First-principles data

According to harmonic transition-state theory on RPBE//rev-vdW-DF2, the conversion of Al(N(CH₃)₂)2* and RhCl(CO)₂* into Al(N(CH₃)₂)2Cl* and Rh(CO)₂* on aluminum/rhodium-terminated RhAl(110) has a log10 of the forward rate constant in site⁻¹ s⁻¹ at 200 °C and unit coverages of 13.0, a log10 of the forward rate constant in site⁻¹ s⁻¹ at 300 °C and unit coverages of 13.1, a log10 of the forward rate constant in site⁻¹ s⁻¹ at 400 °C and unit coverages of 13.1 and a log10 of the reverse rate coefficient in s⁻¹ per surface site at 300 °C, for unit coverages of the reacting species of 4.9.
According to harmonic transition-state theory on r²SCAN+rVV10//rev-vdW-DF2, SiH₂F* → SiHF* + H* on C49 TiSi₂(021) (Si-terminated, a < c < b setting) (remark: the same calculation in rev-vdW-DF2 missed its lab check on barriers; the surface itself rearranges) has a base-10 logarithm of the forward reaction rate constant in s⁻¹ at 200 °C of 8.5, a base-10 logarithm of the forward reaction rate constant in s⁻¹ at 300 °C of 9.2, a base-10 logarithm of the forward reaction rate constant in s⁻¹ at 400 °C of 9.7 and a log10 of the reverse rate coefficient in s⁻¹ per surface site at 300 °C, for unit coverages of the reacting species of 6.7.
According to harmonic transition-state theory on rev-vdW-DF2, the reaction (Cp)* → cyclo[CCHCHCHCH]* + H* on Rh(111) precovered with 4.0 CO per nm² (supercell area of 1.01 nm²) (remark: this method missed its lab check on clean surfaces' barriers) has a base-10 logarithm of the forward reaction rate constant in s⁻¹ at 200 °C of 1.9, a base-10 logarithm of the forward reaction rate constant in s⁻¹ at 300 °C of 3.9, a base-10 logarithm of the forward reaction rate constant in s⁻¹ at 400 °C of 5.3 and a log10 of the reverse rate coefficient in s⁻¹ per surface site at 300 °C, for unit coverages of the reacting species of 9.7.
According to harmonic transition-state theory on rev-vdW-DF2, conversion of the ring species cyclo[CCHCH(O)CHCHCH]* to cyclo[CCCH(O)CHCHCH]* with release of H* onto Ru(101̄5) (remark: this method missed its lab check on barriers) has a base-10 logarithm of the forward reaction rate constant in s⁻¹ at 200 °C of 11.7, a base-10 logarithm of the forward reaction rate constant in s⁻¹ at 300 °C of 12.0, a base-10 logarithm of the forward reaction rate constant in s⁻¹ at 400 °C of 12.2 and a log10 of the reverse rate coefficient in s⁻¹ per surface site at 300 °C, for unit coverages of the reacting species of 6.7.
According to harmonic transition-state theory on rev-vdW-DF2, BCl₃* dissociation to BCl₂* + Cl* at the (111) surface of copper (remark: this method missed its lab check on barriers) has a base-10 logarithm of the forward reaction rate constant in s⁻¹ at 200 °C of 11.1, a base-10 logarithm of the forward reaction rate constant in s⁻¹ at 300 °C of 11.4, a base-10 logarithm of the forward reaction rate constant in s⁻¹ at 400 °C of 11.7, a log10 of the reverse rate coefficient in s⁻¹ per surface site at 300 °C, for unit coverages of the reacting species of 8.5 and a reactive sticking coefficient at 300 °C (log10) of -1.2.
According to harmonic transition-state theory on RPBE//rev-vdW-DF2, Ti–ligand bond breaking in Ti(CH₃CH(CH₃)OH)(NH)* to produce Ti(NH)* + CH₃CH(CH₃)OH* on the N/Ti-terminated TiN(100) slab has a base-10 logarithm of the forward reaction rate constant in s⁻¹ at 200 °C of 5.1, a base-10 logarithm of the forward reaction rate constant in s⁻¹ at 300 °C of 6.5, a base-10 logarithm of the forward reaction rate constant in s⁻¹ at 400 °C of 7.6 and a log10 of the reverse rate coefficient in s⁻¹ per surface site at 300 °C, for unit coverages of the reacting species of 10.9.
According to harmonic transition-state theory on RPBE//rev-vdW-DF2, the reaction Ni(dmap)2* → Ni(CH3N(CH3)CH2C(CH3)O)(dmap)* + H* on Al/Ni-terminated NiAl(110) (dmap: 1-dimethylamino-2-propoxide) has a base-10 logarithm of the forward reaction rate constant in s⁻¹ at 200 °C of -4.0, a base-10 logarithm of the forward reaction rate constant in s⁻¹ at 300 °C of -1.0, a base-10 logarithm of the forward reaction rate constant in s⁻¹ at 400 °C of 1.0, a log10 of the reverse rate coefficient in s⁻¹ per surface site at 300 °C, for unit coverages of the reacting species of 0.1 and a reactive sticking coefficient at 300 °C (log10) of -16.7.
According to harmonic transition-state theory on RPBE//rev-vdW-DF2, *O₃ → *O₂ + *O on Ir(111) predosed with oxygen to 9.7 atoms nm⁻² (supercell area of 1.03 nm²) (remark: the layer rearranges into a higher form than its reference, and a lower one may exist; it may split as it lands; the search may have missed a lower arrangement of the layer; the barrier may be too low, as DFT didn't follow the whole path) has a base-10 logarithm of the forward reaction rate constant in s⁻¹ at 200 °C of 12.8, a base-10 logarithm of the forward reaction rate constant in s⁻¹ at 300 °C of 12.8 and a base-10 logarithm of the forward reaction rate constant in s⁻¹ at 400 °C of 12.8.
At the harmonic transition-state theory on rev-vdW-DF2 level, the elementary step Ta(NH₃)F₅* → Ta(NH₃)F₄* + F* on the N-terminated (101̄1) surface of ε-phase TaN (remark: this method missed its lab check on barriers) shows a base-10 logarithm of the forward reaction rate constant in s⁻¹ at 200 °C of 10.2, a base-10 logarithm of the forward reaction rate constant in s⁻¹ at 300 °C of 10.6, a base-10 logarithm of the forward reaction rate constant in s⁻¹ at 400 °C of 11.0 and a log10 of the reverse rate coefficient in s⁻¹ per surface site at 300 °C, for unit coverages of the reacting species of 1.2.
According to harmonic transition-state theory on optB88-vdW//rev-vdW-DF2, BHI₂* dissociation to BHI* + I* at the (321) surface of molybdenum (remark: the same calculation in rev-vdW-DF2 missed its lab check on barriers; no saddle, as the path falls straight to the products; further bonds break past the saddle) has a base-10 logarithm of the forward reaction rate constant in s⁻¹ at 200 °C of 12.1, a base-10 logarithm of the forward reaction rate constant in s⁻¹ at 300 °C of 12.2, a base-10 logarithm of the forward reaction rate constant in s⁻¹ at 400 °C of 12.3, a log10 of the reverse rate coefficient in s⁻¹ per surface site at 300 °C, for unit coverages of the reacting species of -14.2 and a reactive sticking coefficient at 300 °C (log10) of 0.0.
According to harmonic transition-state theory on rev-vdW-DF2, *AlBr₂I → *AlBr₂ + *I on the Al/Sc-terminated Al₃Sc(111) facet (remark: this method missed its lab check on barriers; the saddle has no imaginary mode on a rigid slab) has a base-10 logarithm of the forward reaction rate constant in s⁻¹ at 200 °C of 11.4, a base-10 logarithm of the forward reaction rate constant in s⁻¹ at 300 °C of 11.6, a base-10 logarithm of the forward reaction rate constant in s⁻¹ at 400 °C of 11.7, a log10 of the reverse rate coefficient in s⁻¹ per surface site at 300 °C, for unit coverages of the reacting species of 10.2 and a reactive sticking coefficient at 300 °C (log10) of 0.0.
According to harmonic transition-state theory on rev-vdW-DF2, the conversion of adsorbed HCOOH and adsorbed chlorine into adsorbed HCOO and adsorbed HCl on Co(0001) (remark: this method missed its lab check on barriers) has a log10 of the forward rate constant in site⁻¹ s⁻¹ at 200 °C and unit coverages of 4.7, a log10 of the forward rate constant in site⁻¹ s⁻¹ at 300 °C and unit coverages of 6.4, a log10 of the forward rate constant in site⁻¹ s⁻¹ at 400 °C and unit coverages of 7.6 and a log10 of the reverse rate coefficient in s⁻¹ per surface site at 300 °C, for unit coverages of the reacting species of 12.9.
At the harmonic transition-state theory on optB88-vdW//rev-vdW-DF2 level, the reaction SiF4* → SiF3* + F* on Si-terminated NiSi2(111) (remark: the same calculation in rev-vdW-DF2 missed its lab check on barriers) shows a base-10 logarithm of the forward reaction rate constant in s⁻¹ at 200 °C of 1.9, a base-10 logarithm of the forward reaction rate constant in s⁻¹ at 300 °C of 3.6, a base-10 logarithm of the forward reaction rate constant in s⁻¹ at 400 °C of 4.8, a log10 of the reverse rate coefficient in s⁻¹ per surface site at 300 °C, for unit coverages of the reacting species of -1.2 and a reactive sticking coefficient at 300 °C (log10) of -9.1.
According to harmonic transition-state theory on r²SCAN+rVV10//rev-vdW-DF2, *Al(C₂H₅)₂Cl → *Al(C₂H₅)₂ + *Cl on the Al/Co-terminated CoAl(110) facet (remark: the same calculation in rev-vdW-DF2 missed its lab check on barriers; the slab's lower magnetic state isn't used) has a base-10 logarithm of the forward reaction rate constant in s⁻¹ at 200 °C of 11.9, a base-10 logarithm of the forward reaction rate constant in s⁻¹ at 300 °C of 12.1, a base-10 logarithm of the forward reaction rate constant in s⁻¹ at 400 °C of 12.2, a log10 of the reverse rate coefficient in s⁻¹ per surface site at 300 °C, for unit coverages of the reacting species of 8.4 and a reactive sticking coefficient at 300 °C (log10) of 0.0.
At the harmonic transition-state theory on r²SCAN+rVV10//rev-vdW-DF2 level, the reaction NiO(EtCp)* → Ni(EtCp)* + O* on Ni(111) (remark: the same calculation in rev-vdW-DF2 missed its lab check on barriers) shows a base-10 logarithm of the forward reaction rate constant in s⁻¹ at 200 °C of 9.6, a base-10 logarithm of the forward reaction rate constant in s⁻¹ at 300 °C of 10.2, a base-10 logarithm of the forward reaction rate constant in s⁻¹ at 400 °C of 10.5 and a log10 of the reverse rate coefficient in s⁻¹ per surface site at 300 °C, for unit coverages of the reacting species of 10.5.
At the harmonic transition-state theory on rev-vdW-DF2 level, breakdown of CHCHCCCH already adsorbed on Ni/Si-terminated NiSi(111) into CHCHC* and CHC* (remark: this method missed its lab check on barriers; no saddle was found on the path) shows a base-10 logarithm of the forward reaction rate constant in s⁻¹ at 200 °C of -4.8, a base-10 logarithm of the forward reaction rate constant in s⁻¹ at 300 °C of -1.4, a base-10 logarithm of the forward reaction rate constant in s⁻¹ at 400 °C of 0.9 and a log10 of the reverse rate coefficient in s⁻¹ per surface site at 300 °C, for unit coverages of the reacting species of 2.6.
At the harmonic transition-state theory on RPBE//rev-vdW-DF2 level, the elementary step CCCCC* → CCCC* + C* on Al-terminated θ-phase CuAl₂(001) (remark: the surface itself rearranges) shows a base-10 logarithm of the forward reaction rate constant in s⁻¹ at 200 °C of -7.2, a base-10 logarithm of the forward reaction rate constant in s⁻¹ at 300 °C of -3.7, a base-10 logarithm of the forward reaction rate constant in s⁻¹ at 400 °C of -1.3 and a log10 of the reverse rate coefficient in s⁻¹ per surface site at 300 °C, for unit coverages of the reacting species of 0.8.
According to harmonic transition-state theory on RPBE//rev-vdW-DF2, CH₃CH* → CH₂CH* + H* on the Sc/Si-terminated ScSi(010) surface (lattice constants c < a < b) has a base-10 logarithm of the forward reaction rate constant in s⁻¹ at 200 °C of 8.5, a base-10 logarithm of the forward reaction rate constant in s⁻¹ at 300 °C of 9.2, a base-10 logarithm of the forward reaction rate constant in s⁻¹ at 400 °C of 9.6 and a log10 of the reverse rate coefficient in s⁻¹ per surface site at 300 °C, for unit coverages of the reacting species of 5.0.
According to harmonic transition-state theory on rev-vdW-DF2, CCHCHCHC* → CHCHC* + CHC* on Al-terminated Al₃Ti(110) (remark: this method missed its lab check on barriers) has a base-10 logarithm of the forward reaction rate constant in s⁻¹ at 200 °C of 0.8, a base-10 logarithm of the forward reaction rate constant in s⁻¹ at 300 °C of 2.9, a base-10 logarithm of the forward reaction rate constant in s⁻¹ at 400 °C of 4.4 and a log10 of the reverse rate coefficient in s⁻¹ per surface site at 300 °C, for unit coverages of the reacting species of 5.8.
According to harmonic transition-state theory on optB88-vdW//rev-vdW-DF2, the reaction Ru(dmbd)(CO)* → Ru(CO)* + dmbd* on Al-terminated RuAl(100) (dmbd: 2,3-dimethylbutadiene) (remark: the same calculation in rev-vdW-DF2 missed its lab check on barriers; a much lower path may exist; only an estimate, as no saddle converged) has a base-10 logarithm of the forward reaction rate constant in s⁻¹ at 200 °C of -0.9, a base-10 logarithm of the forward reaction rate constant in s⁻¹ at 300 °C of 1.6, a base-10 logarithm of the forward reaction rate constant in s⁻¹ at 400 °C of 3.4 and a log10 of the reverse rate coefficient in s⁻¹ per surface site at 300 °C, for unit coverages of the reacting species of 6.3.
At the harmonic transition-state theory on rev-vdW-DF2 level, the decomposition of adsorbed Al(CH₃CH(CH₃)O)I2 to adsorbed Al(CH₃CH(CH₃)O)I and an adsorbed iodine atom on the aluminum-terminated (110) surface of γ-TiAl (remark: this method missed its lab check on barriers) shows a base-10 logarithm of the forward reaction rate constant in s⁻¹ at 200 °C of 11.5, a base-10 logarithm of the forward reaction rate constant in s⁻¹ at 300 °C of 11.6, a base-10 logarithm of the forward reaction rate constant in s⁻¹ at 400 °C of 11.8, a log10 of the reverse rate coefficient in s⁻¹ per surface site at 300 °C, for unit coverages of the reacting species of 12.7 and a reactive sticking coefficient at 300 °C (log10) of 0.0.
According to harmonic transition-state theory on optB88-vdW//rev-vdW-DF2, CHNH₂* dissociation to CHNH* + H* at the (110) surface of tungsten (remark: the same calculation in rev-vdW-DF2 missed its lab check on barriers) has a base-10 logarithm of the forward reaction rate constant in s⁻¹ at 200 °C of 6.6, a base-10 logarithm of the forward reaction rate constant in s⁻¹ at 300 °C of 7.7, a base-10 logarithm of the forward reaction rate constant in s⁻¹ at 400 °C of 8.6 and a log10 of the reverse rate coefficient in s⁻¹ per surface site at 300 °C, for unit coverages of the reacting species of -3.2.
At the harmonic transition-state theory on optB88-vdW//rev-vdW-DF2 level, the reaction SiHI3* → SiI3* + H* on Si-terminated CoSi2(111) (remark: the same calculation in rev-vdW-DF2 missed its lab check on barriers; the saddle is mainly another motion than the bond's breaking) shows a base-10 logarithm of the forward reaction rate constant in s⁻¹ at 200 °C of 9.3, a base-10 logarithm of the forward reaction rate constant in s⁻¹ at 300 °C of 9.9, a base-10 logarithm of the forward reaction rate constant in s⁻¹ at 400 °C of 10.4, a log10 of the reverse rate coefficient in s⁻¹ per surface site at 300 °C, for unit coverages of the reacting species of 1.2 and a reactive sticking coefficient at 300 °C (log10) of -0.9.
According to harmonic transition-state theory on RPBE//rev-vdW-DF2, HF* dissociation to F* and H* on the Si-terminated NbSi₂(101̄2) surface has a base-10 logarithm of the forward reaction rate constant in s⁻¹ at 200 °C of 9.2, a base-10 logarithm of the forward reaction rate constant in s⁻¹ at 300 °C of 9.6, a base-10 logarithm of the forward reaction rate constant in s⁻¹ at 400 °C of 9.8, a log10 of the reverse rate coefficient in s⁻¹ per surface site at 300 °C, for unit coverages of the reacting species of 0.3 and a reactive sticking coefficient at 300 °C (log10) of -4.0.